Computed values

Within r2SCAN's bands fitted to HSE06's (with spin-orbit coupling), h-yttrium indium oxide is found to have an input bandgap (HSE06+SOC) of 3.56 eV. Mn$_{8}$Co (I4/mmm, tetragonal) was studied in r2SCAN, where its formation energy per atom equals 0.0 eV per atom. Ca$_{3}$HgO$_{4}$ (Pmmn, orthorhombic) was studied in the Bethe-Salpeter equation for an X-ray absorption spectrum (on r2SCAN's bands) (remark: at one of O's 3 sites), where its BSE absorption cross-section at the first O K-edge peak equals 1.01 Mb. Rh3Al4 (R-3m) was studied in r2SCAN+D4, where its width of the photon-energy range with indefinite permittivity equals 0.00 eV, its C* equals 3, its L* colour parameter equals 79, its a* value equals -1, its CIE b* equals 3 and its lowest of the three principal plasma energies equals 4.51 eV. Within r2SCAN, MnCoAl5 (Cmcm) is found to have a mass per unit volume of 4.20 g/cm^3, an E$_{hull}$ (compound itself excluded from the hull) of 13 meV per atom, a cohesion energy of 4.01 eV per atom and a density of states at the Fermi energy of 0.31 per eV per atom. the Rb$_{3}$NaRu$_{2}$O$_{8}$(01$\bar{1}$1) surface (P$\bar{3}$m1, trigonal) was studied in r2SCAN, where its specific surface energy equals 0.3 J/m^2. Within r2SCAN, for the best-conducting or the mean polarisation, Sc$_{3}$Cu$_{4}$Ge$_{4}$ (Immm, orthorhombic) (remark: above a zero of ε1 at 1.04 eV that is too damped to count) is found to have a lowest plasmon energy for the most conductive or the average polarisation of 16.16 eV. AuSb (Fm-3m) was studied in the bands' velocities (r2SCAN, with PBEsol's spin-orbit correction), where its plasma energy ħω_p (r2SCAN) equals 9.64 eV. Within strained cells' stresses (r2SCAN), MgCdSeS (P3m1, trigonal) is found to have a longitudinal elastic constant c$_{l}$ (input to AMSET) of 77 GPa. BaInO$_{3}$ (Pm$\bar{3}$m, cubic) was studied in r2SCAN, where its formation energy per atom equals -2.0 eV per atom. Ca$_{3}$ScPd$_{4}$ (P4/mmm, tetragonal) was studied in r2SCAN, where its formation energy per atom equals -0.7 eV per atom. pyrite-type MgSe2 (Pa-3) (temperature: 300) was studied in Boltzmann equation in PBEsol, where its directionally averaged lattice thermal conductivity κ$_{l}$ at 300 K from the phonon BTE with PBEsol force constants equals 5.61 W/mK, its smallest eigenvalue of κ$_{lat}$ (PBEsol, phonon BTE, T = 300 K) equals 5.61 W/mK, its κ$_{L}$,max/κ$_{L}$,min at 300 K from the PBEsol phonon BTE equals 1.00, its mean frequency-normalised phonon broadening at 300 K from Boltzmann transport with the PBEsol functional equals 1.20 % and its κ$_{C}$/(κ$_{P}$ + κ$_{C}$) at T = 300 K (PBEsol phonon BTE) equals 2.27 %. Within r2SCAN+rVV10, the Li$_{2}$SnSeS$_{2}$(100) surface (Cmc2$_{1}$, orthorhombic) is found to have a specific surface energy of 0.4 J/m^2. Within optB86b-vdW, Zn$_{5}$Se$_{4}$S (I$\bar{4}$, tetragonal) is found to have a formation energy per atom of -0.7 eV per atom. Within r2SCAN+rVV10, TiGeTe$_{6}$ (C2/m, monoclinic) is found to have a net spin moment of 0.0 Bohr magnetons per atom. Within HSE06, MgCd$_{2}$ZnTe$_{4}$ (I$\bar{4}$, tetragonal) is found to have a largest principal value of the lattice thermal conductivity tensor at 300 K (HSE06, phonon BTE) of 5.45 W/mK.